Simulation summary

| Formula | Symmetry | Functional | Remark | Hole effective mass mh* harmonically averaged over directions [mₑ] |
|---|---|---|---|---|
| NiAg₂Mn₂O₆ | R3, rhombohedral | GGA-PBEsol | doubtful | 3.831 |